crystal & system & method & remark & core-level C 1s binding energy (from the vacuum level of the adsorbate-free surface, calibrated to one measured line) [eV] \\
\hline
(101) surface of α-cristobalite SiO$_2$ with a single-silanol density of 4.9 nm⁻² & C atom (in C7H19HfN2O; bonded to 3 H and O) of the adsorbed product of the step O-Hf(NEtMe)3* + MeOH → O-Hf(NEtMe)2(OMe)* + HNEtMe (earlier: Hf(NEtMe)4 binds at O-H and loses NEtMe as HNEtMe), coverage 0.61 per nm² & HSE06 ΔSCF on r2SCAN+rVV10 geometries & its lab check passed, but had no case like this; the product may have lower forms & 291.66 \\